First-principles data

With MACE-MPA-0 (machine-learned potential), we obtain for MgScPdCu (F-43m) a lowest q = 0 optical phonon frequency ν_opt (minus sign if imaginary) of 86.97 cm^-1.

With r²SCAN, we obtain for HgO2 (Pa-3) (at 5 GPa) a lowest q = 0 optical phonon frequency ν_opt (minus sign if imaginary) of 31.22 cm^-1.

Calculations on Sr4Au4As3P (Imm2) (-1.5% biaxial strain in the (001) plane, other dimensions held) with r²SCAN yield a lowest q = 0 optical phonon frequency ν_opt (minus sign if imaginary) of 26.33 cm^-1.

Calculations on Cd2O8Zr3 (C2/m, No. 12) (under uniaxial strain of -2.4% in the [001] direction, other dimensions fixed) with GGA-PBEsol yield a lowest q = 0 optical phonon frequency ν_opt (minus sign if imaginary) of 86.28 cm^-1, an orientationally averaged electronic relative permittivity ε_r,∞ of 4.562 and an isotropically averaged refractive index n(λ → ∞) of 2.136.

Calculations on AgIn2 (Fm-3m) with HSE yield a lowest q = 0 optical phonon frequency ν_opt (minus sign if imaginary) of 99.30 cm^-1.

With optB88-vdW, we obtain for P2ScTa (R-3m, No. 166) a lowest q = 0 optical phonon frequency ν_opt (minus sign if imaginary) of 124.4 cm^-1.

Calculations on Al3Ga4NP6 (R3m, No. 160) with SevenNet-0 (machine-learned potential) yield a lowest q = 0 optical phonon frequency ν_opt (minus sign if imaginary) of 40.56 cm^-1.

Calculations on AcCuTeO6 (P312) with HSE yield a lowest q = 0 optical phonon frequency ν_opt (minus sign if imaginary) of 100.6 cm^-1.

Calculations on Au2CsRbSe4Te2 (C2, No. 5) with GGA-PBEsol yield a lowest q = 0 optical phonon frequency ν_opt (minus sign if imaginary) of 20.00 cm^-1.

Calculations on Al3CuNiPt (P4mm, No. 99) with MACE-MPA-0 (machine-learned potential) yield a lowest q = 0 optical phonon frequency ν_opt (minus sign if imaginary) of 74.17 cm^-1.

With r2SCAN+D3(BJ), we obtain for GaMg2N4P (Pmn2_1, No. 31) (+1.6% equibiaxial strain in (001), other strain components zero) a lowest q = 0 optical phonon frequency ν_opt (minus sign if imaginary) of 155.6 cm^-1, an orientationally averaged electronic relative permittivity ε_r,∞ of 4.405 and an isotropically averaged refractive index n(λ → ∞) of 2.099.

Calculations on BaSi2 (P6/mmm) with r²SCAN yield a lowest q = 0 optical phonon frequency ν_opt (minus sign if imaginary) of -96.58 cm^-1.

With GGA-PBEsol, we obtain for C6K2N6RuZn (Fm-3m, No. 225) a lowest q = 0 optical phonon frequency ν_opt (minus sign if imaginary) of -78.70 cm^-1.

Calculations on Al3BaMg (I-4m2, No. 119) (+1% uniaxial deformation along [100]) with GGA-PBEsol yield a lowest q = 0 optical phonon frequency ν_opt (minus sign if imaginary) of 106.1 cm^-1.

With EAM (force field), we obtain for TiNiCuAl (F-43m) (-1% biaxial strain in the (001) plane) a lowest q = 0 optical phonon frequency ν_opt (minus sign if imaginary) of 161.4 cm^-1.

With r²SCAN, we obtain for Ca2LaTaO6 (R-3) (+0.8% biaxial strain in the (0001) plane) a lowest q = 0 optical phonon frequency ν_opt (minus sign if imaginary) of 117.9 cm^-1, an orientationally averaged electronic relative permittivity ε_r,∞ of 4.058, an isotropically averaged refractive index n(λ → ∞) of 2.014 and a birefringence n_∥ − n_⊥ relative to the optic axis of -0.014.

With PET-OMat-S (machine-learned potential), we obtain for LaNaO4V (P4/nmm, No. 129) (remark: not the ground state) a lowest q = 0 optical phonon frequency ν_opt (minus sign if imaginary) of 61.42 cm^-1.

Calculations on Br4NbOTl (C2, No. 5) with r2SCAN+rVV10 yield a lowest q = 0 optical phonon frequency ν_opt (minus sign if imaginary) of 30.09 cm^-1.

Calculations on CrMoTi (Imma, No. 74) with PET-OMat-S (machine-learned potential) yield a lowest q = 0 optical phonon frequency ν_opt (minus sign if imaginary) of 153.8 cm^-1.

Calculations on TlGaSSe (C2/m) (+3% uniaxial strain along [100], other dimensions held) with r2SCAN+rVV10 yield a lowest q = 0 optical phonon frequency ν_opt (minus sign if imaginary) of 29.52 cm^-1.

With r2SCAN+D3(BJ)-ATM, we obtain for IInO6Sr (P312, No. 149) a lowest q = 0 optical phonon frequency ν_opt (minus sign if imaginary) of 97.31 cm^-1, an orientationally averaged electronic relative permittivity ε_r,∞ of 3.207, an isotropically averaged refractive index n(λ → ∞) of 1.791 and a birefringence n_∥ − n_⊥ relative to the optic axis of -0.146.

With rVV10, we obtain for ClF2La (R-3m, No. 166) a lowest q = 0 optical phonon frequency ν_opt (minus sign if imaginary) of 53.38 cm^-1.

Calculations on GeSi2Sn3 (Imm2, No. 44) (biaxial ε_∥ = -1.5%, (001) plane) with GFN1-xTB (tight binding) yield a lowest q = 0 optical phonon frequency ν_opt (minus sign if imaginary) of 21.30 cm^-1.

With HSE, we obtain for PdTa4 (Fmmm, No. 69) a lowest q = 0 optical phonon frequency ν_opt (minus sign if imaginary) of 42.22 cm^-1.